r2SCAN+rVV10 predicts that a surface Zn atom (bonded to 3 O and 2 F; 1.4 Å below the adsorbate-free surface's top heavy atom) beside intact adsorbed EtSH on fluorinated wurtzite ZnO(10-10), with 11.9 F per nm² (coverage 0.75 per nm²) (remark: the surface is metastable, as it has a lower form; a bond of the surface opens) has a shortest bond length Zn-O of 1.94 Å, a longest bond length Zn-O of 2.27 Å, a shortest bond length Zn-F of 1.99 Å and a longest bond length Zn-F of 2.06 Å.

r2SCAN meta-GGA gives the bound C–vacancy pair, with the vacancy on the Al site, in AlTiN$_{2}$ [I4$_{1}$/amd, No. 141] (C adjacent to 1 N, with N of the host shifted off the regular lattice sites) a shortest C-N distance of 1.25 Å, a distance of C from the nearest ideal N site (a vacated one) of 0.60 Å and a distance of C from the nearest vacated Al site of 2.0 Å.

r2SCAN with HSE06 band edges predicts that interstitial Pt in ceria (CeO2) [Fm-3m] (remark: a lower state may be missing; a further charge may be stable) has a highest stable charge of 6 e and a lowest stable charge of 2 e.

DD-PBE0 on HSE06 geometries predicts that P on Si's site next to Ti on Hf's site in HfSiO4 [I41/amd] (charge -2, spin 1/2, about C1 symmetry, nucleus: Ti with 7 O at 2.05 to 2.55 Å, part of the defect and with the most spin) (remark: transition-metal guests' couplings missed their lab check; much of the isotropic part may be the PAW potential's error; the orbital term is left out, and may be large) has an isotropic ⁴⁷Ti hyperfine coupling a of 48.3 MHz.

rev-vdW-DF2 gives an ordered monolayer of the carboxylic acid C7H6O2 (R-COOH → RCOO* + ½ H2, R = phenyl) on bare WC(0001), ending in W (Γ = 4.55 molecules nm⁻², 2/cell) a mean number of bonds to the surface of 2 per molecule and a mean bond length from the molecule's O to the surface's W of 2.10 Å.

r2SCAN meta-GGA gives layered hexagonal ZnO doped with 25 cat% Be, held flat (film constrained in plane to the (0001) net of the wurtzite phase, equibiaxial strain -1%, alloy modeled by one Zn$_{36}$Be$_{12}$O$_{48}$ SQS) (remark: not checked against measurements) a lattice constant a of 3.067 Å and a lattice constant c of 5.264 Å.

optB88-vdW//rev-vdW-DF2 gives the reaction Si2H6* → SiH3SiH2* + H* on Si-terminated PtSi(011) (axes b < a < c) precovered with 6.3 Cl per nm² (1.58 nm² cell) (remark: the same calculation in rev-vdW-DF2 missed its lab check on clean surfaces' barriers; the surface itself rearranges) a reverse activation barrier from the separately adsorbed products of 0.19 eV.

r2SCAN meta-GGA predicts that a nitrogen dangling bond with three Ga neighbours plus an added F atom, near the interface of Si$_{3}$N$_{4}$ grown on the polar faces of GaN (1.0 Å inside GaN from interface 2, Si$_{3}$N$_{4}$/GaN on the (000$\bar{1}$) N face) (remark: one site in one model; a lower structure may be missing; the passivant doesn't stay bonded at the defect; the defect moves or rebonds away from this site; a nearby site is lower; a lower state of another sort isn't counted; its depth differs with its charge; the same calculation in HSE06 missed its lab check) has a transition level above valence band of GaN (0/-1) of 0.26 eV.

r2SCAN+rVV10 gives polar orthorhombic (Pca21) Hf0.5Zr0.5O2 with La on 12.5% of the cation sites and F on 6.25% of the anion sites (stress-free, one quasi-random Hf14Zr14La4O60F4 cell, single domain, axis 1 the long one and 3 along the polarization as counted from fluorite) (remark: not checked against measurements) a piezoelectric constant d33 of -2.3 pm/V, a piezoelectric constant d31 of -3.7 pm/V, a piezoelectric constant d32 of -1.1 pm/V, a piezoelectric constant d15 of -2.6 pm/V, a piezoelectric constant d24 of 7.9 pm/V and a piezoelectric constant d33,f of a clamped film (along c) of -3.82 pm/V.

HISS gives a defect pair of a vacant O site and a Ca-for-Ga substitution in monoclinic Ga$_{2}$O$_{3}$ (3 Ga around the O site (mean 1.91 Å) and 6 O around the Ga site (mean 2.00 Å), M = 0 μ_B for charge +1, 1 μ_B for charge 0) (remark: one charge is never the lowest (negative U)) a mass-weighted displacement ΔQ between the charge states (+1/0) of 8.89 amu^½ Å and a largest displacement of an atom between the charge states (+1/0) of 1.00 Å.

r2SCAN on r2SCAN+rVV10 geometries gives a surface N atom (bonded to 3 H and Ga; donating an H bond to Cl, donating an H bond to N; 0.1 Å above the adsorbate-free surface's top heavy atom) beside reacted HCl (split into Cl (with no bond to the surface) and H (on N)) on (NH$_{2}$ + H)/GaN(10$\bar{1}$0) (one Ga-NH$_{2}$ bond per top Ga, one N-H bond per top N) (θ = 1.01 nm⁻²) (remark: other products may be lower) a Bader charge of N (ground state) of -1.38 e and a Bader charge of N (with the core hole, counting its charge) of -1.33 e.

r2SCAN meta-GGA gives one impact of a neutral 50 eV Ar atom on (2×1)-O phase on Mo(110), with half a monolayer of O in threefold hollow sites (incident at 75° from the normal, on a line that passes 1.74 Å from O 1.1 Å above the top and 1.92 Å from O 1.1 Å above the top, slab at 0 K) (remark: not checked against measurements; one trajectory, not a mean) a lasting energy change (of the relaxed slab and whatever left it, at rest, over the untouched slab and the free projectile) of 0.43 eV.